Compound  Symmetry  Case  Method  E_vac − E_VBM [eV]
orthorhombic Zn3SSe2(100)  Cmc21  film 17.6 angstroms in thickness  r2SCAN meta-GGA  6.11